{"formula": "RuS2(100) [Pa-3] contacted by YSi2(10-10) [P6/mmm]", "xc": "r²SCAN+rVV10 with HSE06 band edges", "remark": "this method failed a lab check: a barrier's change between two metals on one substrate", "electron barrier [eV]": -0.00395, "hole barrier [eV]": 1.75}
{"formula": "ErSb(100) [Fm-3m] grown on Au(100) [Fm-3m]", "xc": "r²SCAN+rVV10", "work of separation [J/m²]": 1.83, "shortest distance across [Å]": 2.65, "contact potential [eV]": -1.01}
{"formula": "film of SiC2N4(100) [Pn-3m] on Ba3P14(010) [P21/c]", "xc": "r²SCAN+rVV10 with HSE06 band edges", "valence offset (film less substrate) [eV]": -1.65, "conduction offset (film less substrate) [eV]": 1.48}
{"formula": "CaCN2(01-12) [R-3m] grown on SiO2(001) [P41212]", "xc": "r²SCAN+rVV10", "shortest distance across [Å]": 1.75, "interface dipole [eV]": -3.22}